With r2SCAN+rVV10, we obtain for V2O5 (space group Pnma, #62) (for T = 300 K) a κL of 4.0 W/mK, a phonon thermal conductivity of the isotopically pure crystal of 4.0 W/mK, a lattice thermal conductivity at a grain size of 100 nm of 3.2 W/mK, a lattice heat diffusivity of 1.7 mm²/s, a constant-volume heat capacity of 2.37 MJ/(m³ K) and a Cv-weighted anharmonic phonon linewidth as % of frequency of 2.5. In experiments on V2O5 (Pmmn), the thermal conductivity is 4.4 W/(m K) (298 K).
Calculations on CuAlTeSe (space group Cc, #9) (for T = 600 K) with DFT (r2SCAN) yield a κL of 3.0 W/mK, a phonon thermal conductivity of the isotopically pure crystal of 3.0 W/mK, a lattice thermal conductivity at a grain size of 100 nm of 1.7 W/mK, a lattice heat diffusivity of 1.8 mm²/s, a constant-volume heat capacity of 1.67 MJ/(m³ K) and a Cv-weighted anharmonic phonon linewidth as % of frequency of 4.2.